Computed values

Formula	Space group	Method	Remark	Result	experiment
Mo<sub>2</sub>C	Pbcn	optB86b-vdW on r2SCAN geometries	-	heat of formation (against diamond) -0.19 eV atom⁻¹	-
VBr<sub>3</sub>	R-3	optB88-vdW//rev-vdW-DF2	not checked against measurements; open d shells are described poorly without a U	heat of formation (from solid V and Br₂ gas) -1.22 eV atom⁻¹	-
TaC	Fm-3m	optB86b-vdW on r2SCAN geometries	-	heat of formation (against diamond) -0.70 eV atom⁻¹	-
L10 PtZn	-	rev-vdW-DF2	not checked against measurements	heat of formation -0.56 eV atom⁻¹	-
MoF3	R-3c	RPBE//rev-vdW-DF2	not checked against measurements; has imaginary modes; open d shells are described poorly without a U	heat of formation -2.15 eV atom⁻¹	-
orthorhombic Co<sub>2</sub>P	-	optB88-vdW//rev-vdW-DF2	not checked against measurements; a lower electronic state may exist	heat of formation (from solid Co and black phosphorus) -0.47 eV atom⁻¹	-
β-ZrSi	Cmcm	RPBE//rev-vdW-DF2	-	heat of formation -0.92 eV atom⁻¹	ZrSi (phase not stated): formation enthalpy = -155 kJ/mol (298 K)
Nb<sub>2</sub>F<sub>5</sub>	Im-3m	RPBE//rev-vdW-DF2	not checked against measurements; has imaginary modes; open d shells are described poorly without a U	heat of formation -2.64 eV atom⁻¹	-